Calculations on the reaction SiH2(g) + H* → SiH3* (insertion in a surface bond) at a surface Si atom at a step's edge on H-covered 4H-SiC(000-1) with bilayer steps (2.62 nm² cell) with transition-state theory on ωB97M-V//r2SCAN+rVV10 with a CCSD(T) cluster correction (remark: not checked against measurements) yield a log10(k/s⁻¹) from the adsorbed state at 1100 °C of 11.6, a log10(k/s⁻¹) from the adsorbed state at 1350 °C of 11.7 and a log10(k/s⁻¹) from the adsorbed state at 1600 °C of 11.8. Calculations on an O atom (bonded to 2 Ga and 1 Zn at 1.84 to 1.96 Å) in amorphous In-Ga-Zn oxide (In:Ga:Zn = 1:3:2) (defect-free, quenched sample 4) with r2SCAN (remark: such values missed their lab check; a learned potential made the glass) yield a ¹⁷O QCC (C_Q) of 5.68 MHz and a η (EFG) of 0.71. Calculations on Ca substituting for Ga in monoclinic gallium oxide (octahedral Ga site, -1 charge state) with r2SCAN yield a dNN(Ca–O) of 2.16 Å, a bond-stretching force constant k between Ca and its nearest O neighbor of 7.3 eV/Å², a 2nd to 3rd shortest Ca–O interatomic distance of 2.21 Å, a bond-stretching force constant between calcium and each of its 2nd to 3rd closest oxygen atoms of 6.1 eV/Å², a 4th shortest Ca–O interatomic distance of 2.28 Å and a spring constant along the line from calcium to the 4th closest oxygen atom of 4.3 eV/Å². Calculations on Si(CH3)3(OC(CF3)(CHC(CF3)(O))) adsorbed on Ru(0001) with detailed balance with unit sticking on r2SCAN+rVV10//rev-vdW-DF2 (remark: the same calculation in rev-vdW-DF2 missed its lab check on binding energies) yield a lg(k_des/s⁻¹) at T = 200 °C of -17.0, a lg(k_des/s⁻¹) at T = 300 °C of -10.4 and a lg(k_des/s⁻¹) at T = 400 °C of -5.8. Calculations on atomic silicon incorporated interstitially just below the Al-terminated (001) facet of θ-CuAl2 (Si areal density 1.4 nm⁻², energetically preferred site between 2.15 and 4.3 Å deep) with rev-vdW-DF2 (remark: a whole plane shifted sideways, so it may depend on the slab's size; metastable, as a structure with a displaced host atom lies lower) yield a largest host-lattice atomic displacement u_max of 1.44 Å and a host deformation energy of 2.27 eV. With PBEsol + Boltzmann transport with a constant relaxation time, we obtain for CaRu2As2 (I4/mmm, #139) (DFT-r2SCAN optimised crystal structure) (remark: the same calculation in r2SCAN missed its lab check on Hall coefficients for a constant mean free path) an ordinary RH at 295 K (H ∥ a, low-field limit, negative if electron-like) of 3.85 ×10⁻¹⁰ m³/C, a low-field ordinary Hall coefficient RH at 295 K for B ∥ c of -1.73 ×10⁻¹⁰ m³/C and an ordinary Hall coefficient R0 in the weak-field limit at 295 K, averaged over directions (negative for electron-like carriers) of 1.99 ×10⁻¹⁰ m³/C. Calculations on interstitial Co adjacent to Ga on a lattice site in diamond cubic silicon (most stable geometry for each charge state) with HSE06 yield a hydrostatic strain-induced shift in formation energy for charge state q = 0 at ΔV/V = -1.5% of 64 meV, a hydrostatic strain-induced shift in formation energy for charge state q = 0 at ΔV/V = +1.5% of -62 meV, a formation energy relative to the unstrained crystal at -2% biaxial strain in the (001) plane, most stable orientation, defect charge 0 of 104 meV, a formation energy relative to the unstrained crystal at +2% biaxial strain in the (001) plane, most stable orientation, defect charge 0 of -106 meV, a strain-induced shift in formation energy for the lowest-energy defect orientation, uniaxial stress along [110], -1% strain, q = 0 of 20 meV and a strain-induced shift in formation energy for the lowest-energy defect orientation, uniaxial stress along [110], +1% strain, q = 0 of -28 meV. With DD-r2SCAN + one-dimensional multiphonon theory with HSE06 coupling, we obtain for the Hf self-interstitial in baddeleyite-type hafnium oxide (net magnetization 0 μB (q = +2), 1 μB (q = +1)) (remark: a lower electronic state was found; from an extrapolated curve; near or past the s-wave limit, so it only shows fast capture; such values missed their lab check badly, and real capture can be far faster) a direct nonradiative multiphonon electron capture cross section at T = 300 K, initial charge state +2 of 2.9e-16 cm². Calculations on an adlayer of atomic F on Al/Ir-terminated IrAl(110) (1.02 nm² cell) with rev-vdW-DF2 (remark: not checked against measurements) yield an adlayer formation energy per adsorbate at 1.0/nm², with gas-phase F2 as the reference state of -3.35 eV. Calculations on Cl on O's site in ZrO2 (Pca21) (on the 4a site with 3 Zr + 1 O neighbours at a mean 2.23 Å) with r2SCAN with HSE06 band edges + a polaron self-interaction correction (remark: a charge may not be stable; the host's gap may be too narrow; the carriers probably lie mostly on the host's atoms; this method missed its lab check) yield a (1+/0) CTL above the VBM of 4.75 eV and a (1+/0) CTL below the CBM of 0.75 eV. With ωB97M-V//PBE0-D3(BJ), we obtain for the gas-phase reaction Si(iPr)Cl3 → SiCl3 + iPr a bond-breaking enthalpy at 298 K of 372.5 kJ/mol, a ΔG_rxn at 298 K and 1 bar of 314 kJ/mol, a ΔG_rxn at 500 K and 1 bar of 274 kJ/mol and a ΔG_rxn at 700 K and 1 bar of 234 kJ/mol. Calculations on an isolated pair of neutral Ti and Te atoms (lowest electronic state found) with scalar-relativistic r2SCAN yield an energy of the highest occupied orbital at an internuclear distance of 0.25 Å of -2.06 eV, an energy of the highest occupied orbital at an internuclear distance of 0.3 Å of -5.11 eV, an energy of the highest occupied orbital at an internuclear distance of 0.35 Å of -5.14 eV, an energy of the highest occupied orbital at an internuclear distance of 0.4 Å of -5.24 eV, an energy of the highest occupied orbital at an internuclear distance of 0.45 Å of -5.00 eV and an energy of the highest occupied orbital at an internuclear distance of 0.5 Å of -5.37 eV. With LAK on r2SCAN geometries, we obtain for an O atom (bonded to 1 In and 2 Zn; 3.77 Å from the defect) at interstitial H (charge +1; as a hydroxyl; nearest metals Ga at 2.4 Å, Zn at 2.6 Å, In at 2.7 Å, Ga at 2.8 Å and In at 2.9 Å) in amorphous In-Ga-Zn-O (In:Ga:Zn = 2:2:1) (remark: such values missed their lab check; a learned potential made the glass) a ¹⁷O QCC (C_Q) of 4.46 MHz. With LAK on r2SCAN geometries, we obtain for an O atom (bonded to 1 In, 1 Ga and 2 Zn; 3.16 Å from the defect) at an O vacancy (charge 0; the missing O was bonded to 1 In, 1 Ga and 2 Zn; nearest metals Ga at 1.7 Å, Zn at 1.9 Å, Zn at 2.0 Å, In at 2.9 Å and Ga at 3.2 Å) in amorphous In-Ga-Zn-O (In:Ga:Zn = 4:2:3) (remark: such values missed their lab check; a learned potential made the glass) a ¹⁷O QCC (C_Q) of 3.73 MHz. Calculations on the reaction Mo(C6H6)2(g) + 2 SiH3CH3(g) → MoSi2(s) + 2 C6H6(g) + C2H2(g) + 5 H2(g) with ωB97M-V with measured sublimation enthalpies and rev-vdW-DF2's formation energy of the solid (remark: this method missed its lab check) yield a reaction enthalpy at 298 K of -0.13 eV. Calculations on a Ga atom (neighbours O at 1.81, 1.85, 1.87 and 1.89 Å; nearest metal Ga at 3.10 Å; 4.29 Å from the defect) at an O vacancy (charge +1; the missing O was bonded to 4 Ga; nearest metals Ga at 1.9 Å, Ga at 2.1 Å, Ga at 2.4 Å, Ga at 2.4 Å and Ga at 3.2 Å) in amorphous In-Ga-O with In:Ga = 1:5 with r2SCAN (remark: not checked against measurements; a learned potential made the glass; this method's Ga and In couplings were 30 to 70% too small in two measured radicals; the isotropic part lacks core polarization; this form is never the stable one in HSE06) yield a ⁶⁹Ga isotropic HFC constant of 101 MHz, a gallium-69 principal hyperfine value of least magnitude of 97.0 MHz, a principal ⁶⁹Ga HFCC (middle in magnitude) of 98.0 MHz and a ⁶⁹Ga HFC tensor principal value of greatest magnitude of 107 MHz. Calculations on an O atom (bonded to 2 In and 2 Zn; 3.20 Å from the defect) at an O vacancy (charge +2; the missing O was bonded to 2 In and 1 Zn; nearest metals In at 2.0 Å, In at 2.1 Å, Zn at 2.3 Å, Ga at 3.1 Å and Zn at 3.2 Å) in amorphous InGaZnO4 of low density (5.24 g/cm³) with r2SCAN (remark: such values missed their lab check; a learned potential made the glass; includes a lasting rearrangement of the glass; the sign means little, as η is near 1) yield a ¹⁷O QCC (C_Q) of -1.65 MHz and a η (EFG) of 0.96. Calculations on Sb replacing Si at the Σ5 (210) symmetric tilt boundary about [001] in fluorite-structured NiSi2 (lowest-energy site, one solute atom per 1.30 nm²) with r2SCAN yield a minimum Sb-Ni distance from the solute of 2.55 Å, a minimum Sb-Si distance from the solute of 2.64 Å, a net Bader charge of the Sb solute of 0.32 e and a site volume of the Sb solute from Voronoi tessellation of 18.9 Å3. With RPBE//rev-vdW-DF2, we obtain for breakdown of RhO(CH2CHCHCH2) already adsorbed on rhodium (211) into RhO* and CH2CHCHCH2* (remark: this method puts whole depositions too far uphill) a reaction energy with each species adsorbed separately of -0.62 eV. Calculations on the reaction [CHO2]* + HfCl4 → Cl* + [CHO2]HfCl3* at a full inhibitor layer of HCOOH (bound by HCOOH → CHO2* + ½ H2; 6.7 per nm²) on pristine Cu(111) (1.48 nm² supercell, gas pressure 10 Pa) with transition-state theory on r2SCAN+rVV10 (remark: not checked against measurements; the product can fall back, so it assumes a further step that takes 1 s; with estimated vibrations) yield a log10 of the site-normalised net rate (s⁻¹) at 150 °C, parallel reactions not considered of 4.1, a log10 of the site-normalised net rate (s⁻¹) at 250 °C, parallel reactions not considered of 4.0 and a log10 of the site-normalised net rate (s⁻¹) at 350 °C, parallel reactions not considered of 3.6. Calculations on the transition state of the gas-phase addition MoO2(acac)2 + H2 → Mo(acac)2(OH)2 (singlet path; acac: acetylacetonate) with ωB97X-D3(BJ) yield a magnitude of the imaginary wavenumber of 1921 cm⁻¹, a length of the additional Mo-H bond between the two reactants of 2.41 Å and a Hirshfeld charge of the first reactant fragment of -0.06 e. With r2SCAN on r2SCAN+rVV10 geometries, we obtain for an F atom (bonded to Mo, and to Mo of the surface; F-Mo 1.96 Å, F-surface Mo 2.23 Å; one of 2 alike) of intact adsorbed MoF6 on bare Mo(110) surface (adsorbate coverage of 0.89 per nm²) (remark: at best metastable, as a reacted form is lower) a Bader effective charge of fluorine in the ground state of -0.69 e, a QTAIM charge of F in the presence of the core hole, including the hole's charge of -0.05 e and a Bader electrons gained by the adsorbate upon core-hole creation (overestimates the charge transfer) of 0.63. Calculations on an O atom (bonded to 4 Zn; 3.11 Å from the defect) at an O vacancy holding one H (charge -1; as H on metal; the missing O was bonded to 1 Ga and 2 Zn; nearest metals Zn at 1.6 Å, Zn at 1.7 Å, Zn at 2.1 Å, Zn at 2.2 Å and Zn at 3.3 Å) in amorphous In-Ga-Zn-O (In:Ga:Zn = 1:1:4) with r2SCAN (remark: such values missed their lab check; a learned potential made the glass; it may ionize in a larger cell; metals trap two of the electrons, and in HSE06 such forms are almost never as stable as charge +1; includes a lasting rearrangement of the glass) yield a ¹⁷O QCC (C_Q) of 3.31 MHz and a η (EFG) of 0.72. Calculations on tetrakis(dimethylamido)hafnium adsorbed on bare TiN(100) slab (1.16 nm² supercell) with transition-state theory on optB88-vdW//r2SCAN+rVV10 (remark: not checked against measurements) yield an Arrhenius desorption activation energy of the intact molecule at 250 °C of 2.70 eV, a log10(k_des/s⁻¹) for molecular desorption at 150 °C of -8.6, a log10(k_des/s⁻¹) for molecular desorption at 250 °C of -2.5, a log10(k_des/s⁻¹) for molecular desorption at 350 °C of 1.7 and a log10(k_des/s⁻¹) for molecular desorption at 450 °C of 4.7. With scalar-relativistic ωB97M-V, we obtain for the Al–Ti pair (neutral atoms, isolated) (lowest electronic state found, classical scattering, repulsive part of the potential, vs. center-of-mass energy) (remark: not checked against measurements) a MTCS at 100 eV of 3.17 Å², a MTCS at 300 eV of 1.75 Å², a MTCS at 1000 eV of 0.766 Å² and a MTCS at 3000 eV of 0.340 Å². Calculations on the gas-phase ion-pair formation e⁻ + Nb(OEt)5 → Nb(OEt)4⁺ + OEt⁻ + e⁻ with PBE0-D3(BJ)//ωB97X-D3(BJ) (remark: not checked against measurements) yield a reaction threshold energy from thermochemistry at 0 K of 6.93 eV. With r2SCAN-D4//ωB97X-D3(BJ), we obtain for the gas-phase dissociative electron attachment e⁻ + VO(OiPr)3 → VO(OiPr)2 + OiPr⁻ (remark: not checked against measurements) a reaction threshold energy from thermochemistry at 0 K of 2.25 eV. Calculations on one Y atom on a free-standing pristine HfSe2 monolayer with the octahedral 1T structure (at its final position after adsorption) with r2SCAN+rVV10 (remark: the spin state depends on the k-mesh) yield a Hirshfeld spin population of Y, N↑ − N↓ of 0.21 μ_B and a total magnetization of 3 μ_B. With B2GP-PLYP-D3(BJ)//ωB97X-D3(BJ), we obtain for the gas-phase ion-pair formation e⁻ + SiMe3(NHtBu) → SiMe2(NHtBu)⁺ + CH3⁻ + e⁻ (remark: not checked against measurements) a reaction threshold energy from thermochemistry at 0 K of 9.18 eV. Calculations on the gas-phase ion-pair formation e⁻ + InCl3(PH3) → InCl2(PH3)⁺ + Cl⁻ + e⁻ with CCSD(T)//ωB97X-D3(BJ) (remark: not checked against measurements) yield a reaction threshold energy from thermochemistry at 0 K of 7.40 eV. With LAK on r2SCAN geometries, we obtain for an In atom (neighbours O at 2.10, 2.10, 2.12, 2.18 and 2.25 Å; H at 2.44 Å; nearest metal Ga at 3.25 Å; 2.44 Å from the defect) at interstitial H (charge 0; as H on metal; nearest metals Zn at 1.8 Å, In at 2.4 Å, Ga at 2.7 Å, In at 3.0 Å and Ga at 3.1 Å) in amorphous In-Ga-Zn-O (In:Ga:Zn = 10:1:1) (remark: a learned potential made the glass; the isotropic part lacks core polarization; this form is never the stable one in HSE06) an isotropic hyperfine constant A_iso of ¹¹⁵In of -109 MHz, a ¹¹⁵In A-tensor principal value (smallest by absolute value) of -104 MHz, an A_mid(¹¹⁵In) (hyperfine principal value of intermediate magnitude) of -109 MHz and a ¹¹⁵In A-tensor principal value (largest by absolute value) of -114 MHz. Calculations on a free-standing (100) film of 2 cation layers cut from rutile (P42/mnm) SnO2 (bare) with HSE06 on r2SCAN+rVV10 geometries (remark: this method missed its lab check; the k-mesh can miss a band edge) yield an ionisation energy I from bulk Ev (mean of top and bottom faces) of 9.10 eV.